Task: estimate the HISS result for interstitial Zn near the interface of amorphous SiO2 on amorphous InGaZnO4 (model 2) (0.7 Å into the amorphous SiO2 from interface 1, bonded to 4 O at charge +2, bonded to 4 O at charge 0) (remark: one site in one model; one charge is only metastable; includes a wider rearrangement of the stack; the same calculation in HSE06 missed its lab check).
Answer: E(+2/+1) − E$_{V}$, with E$_{V}$ of amorphous InGaZnO$_{4}$ 3.90 eV